First-principles data

According to r2SCAN+rVV10, Cd3SeS2 (space group Fdd2, orthorhombic) has a maximum electromechanical coupling coefficient k_t² of 1.6 %, a maximum longitudinal piezoelectric strain coefficient of 7.3 pC/N, a piezoelectric coefficient e33 along the direction of its maximum of 0.34 C/m², a max. clamped-film piezoelectric constant e31,f of 0.34 C/m², a piezoelectric voltage coefficient g33 along the direction of its maximum of 85.3 mV m/N and a maximum piezoelectric energy-harvesting FOM (e31,f)²/(ε_0ε_r) of 1.4 GPa.